Computed values

A Ga atom (neighbours O at 1.84, 1.86 and 1.92 Å; nearest metal In at 3.00 Å; 1.65 Å from the defect) with the most spin in its sphere at an O vacancy (charge +1; the missing O was bonded to 1 In, 1 Ga and 1 Zn; nearest metals Ga at 1.6 Å, In at 2.3 Å, Zn at 2.6 Å, Ga at 3.4 Å and Zn at 3.5 Å) in a-In–Ga–Zn–O with cation ratio In:Ga:Zn = 2:1:1 was studied in HSE06 on r²SCAN geometries (remark: not checked against measurements; a learned potential made the glass; this method's Ga and In couplings were 30 to 70% too small in two measured radicals; the isotropic part lacks core polarization; this form is never the stable one in HSE06), where its ⁶⁹Ga isotropic hyperfine coupling constant equals 1871 MHz, its ⁶⁹Ga principal hyperfine coupling (smallest in magnitude) equals 1796 MHz, its intermediate-magnitude principal value of the ⁶⁹Ga hyperfine tensor equals 1798 MHz and its ⁶⁹Ga hyperfine tensor eigenvalue of greatest magnitude equals 2020 MHz.
A Ga atom (neighbours O at 1.84, 1.87 and 1.87 Å; nearest metal Zn at 3.16 Å; 1.81 Å from the defect) with the most spin in its sphere at an O vacancy (charge +1; the missing O was bonded to 1 In, 1 Ga and 2 Zn; nearest metals Ga at 1.8 Å, In at 2.1 Å, Zn at 2.3 Å, Zn at 2.5 Å and In at 3.6 Å) in amorphous InGaZnO4 (cooled at 270 K/ps) was studied in LAK on r²SCAN geometries (remark: not checked against measurements; a learned potential made the glass; the isotropic part lacks core polarization; this form is never the stable one in HSE06), where its ⁶⁹Ga isotropic hyperfine coupling constant equals 1421 MHz, its ⁶⁹Ga principal hyperfine coupling (smallest in magnitude) equals 1361 MHz, its intermediate-magnitude principal value of the ⁶⁹Ga hyperfine tensor equals 1366 MHz and its ⁶⁹Ga hyperfine tensor eigenvalue of greatest magnitude equals 1535 MHz.